| compound | symmetry | system | method | result |
|---|---|---|---|---|
| Ti5Te | Cmmm | at 16 GPa | WC | electronic DOS in a window of about ±0.2 eV centered on the Fermi energy 1.292 states/eV per atom |
| intermetallic MgAgIn | F-43m | - | hybrid DFT (HSE06) | electronic DOS in a window of about ±0.2 eV centered on the Fermi energy 0.338 states/eV per atom; average band velocity magnitude at E_F 13.29 10⁵ m/s |
| intermetallic Lu3Zr | Pm-3m | on the lattice of Sc3Zr | DFT (PBEsol) | electronic DOS in a window of about ±0.2 eV centered on the Fermi energy 1.043 states/eV per atom; average band velocity magnitude at E_F 3.413 10⁵ m/s; direction-averaged Drude plasma frequency 3.843 eV; orientation-averaged ρλ product 12.80 10⁻¹⁶ Ω m² |
| PdAu2In | P4/mmm | - | r2SCAN+rVV10 | electronic DOS in a window of about ±0.2 eV centered on the Fermi energy 0.414 states/eV per atom; average band velocity magnitude at E_F 7.394 10⁵ m/s |